Simulation summary

When Mg₆ZnBeS₈ in Amm2 is calculated with r2SCAN meta-GGA (remark: doubtful), the hole mass (harmonic mean over directions) is 0.672 m_e.